Calculated properties

We ran DFT-r2SCAN on YCo$_2$RhSi$_2$(011) surface (Imma) (Y termination above 2 Co) and found that its work function φ is 4.01 eV.
When N on O's site in Ca3WO6 (R-3) (site 18f at 0.03 0.18 0.9) is calculated with r²SCAN with HSE06 band edges, the emission linewidth at 300 K for electron capture by the 0 charge state is 0.74 eV.
We ran DFT-HSE06 on beta-ZnMoO$_4$(010) surface (2 O termination above Zn, from the bulk band edges) and found that its ionization potential (IP) is 8.04 eV.
When Gd and V on each other's sites in GdVO4 (I41/amd) (charge: 0) is calculated with DFT-r2SCAN (remark: ends as another defect, in which an exchanged atom lies far from the site that it was given), the formation energy of a close antisite pair is 6.52 eV.
When AlIrBr$_6$ (C2) is calculated with DFT-HSE06, the calculated monolayer bandgap E$_g$ is 3.58 eV.
When Mg$_2$SnSiP$_4$(101) surface (I$\bar{4}$) (a half layer of P termination above Mg, P and Sn, from the bulk band edges) is calculated with DFT-HSE06, the ionization potential (IP) is 5.31 eV.
When antisite neodymium on the rubidium sublattice (NdRb) in RbNdMo$_2$O$_8$ (Pbcn) (defect formation energy minimized over growth conditions) is calculated with r²SCAN with HSE06 band edges, the formation energy ΔE$_f$ with the Fermi level at the center of the bandgap is -1.09 eV.
We ran r²SCAN with HSE06 band edges on an oxygen vacancy (VO) in Sr$_3$CaO$_4$ (Cmmm) (4i site at (0, 0.26, 0), under the growth conditions most favorable for the defect) (remark: further charges may be stable) and found that its formation energy ΔE$_f$ with the Fermi level at the center of the bandgap is -0.49 eV.
When Cs$_2$YbCl$_4$(001) surface (I4/mmm) (Cl termination above Cs, from the bulk band edges) is calculated with r²SCAN+rVV10 (remark: The ionisation energy lies outside the usual range, so it may be wrong), the ionization potential (IP) is 1.59 eV.
When a neutral sulfur vacancy (VS) in stannite Cu$_2$CdSnS$_4$ (I$\bar{4}$2m) (S-rich limit) is calculated with DFT-r2SCAN, the formation energy before relaxation is 2.92 eV and the change in total magnetization is 0.0 Bohr magnetons.
When La$_5$Sn$_3$(10$\bar{1}$0) surface (P6$_3$/mcm) (Sn termination above La) is calculated with DFT-r2SCAN, the specific surface energy is 0.90 J m-2.
We ran r²SCAN+rVV10 on SmSI(0001) surface (R$\bar{3}$m) (I termination above Sm) and found that its specific surface energy is 0.10 J m-2.